Crystal, Case, Functional, Remark, "Reduction energy of the stoichiometric interface (relative to O2 at 0 K, uncorrected) [eV per O removed]"
ferroelectric Pca2_1 Hf0.5Zr0.5O2(001) film sandwiched between O-terminated IrO2(100) electrodes under short-circuit conditions, "8 cation planes thick, ordered alloy, rutile IrO2 strained to fit the film, abrupt single-domain model, polarization counted from cubic fluorite, with 1/2 O removed for each outermost cation at its top interface, polarized toward the top interface", RPBE on r2SCAN+rVV10 geometries, not checked against measurements; an electrode reconstructed; the film became distorted at an interface; the reference film became distorted at an interface; includes any change in the interface's reconstruction, 2.29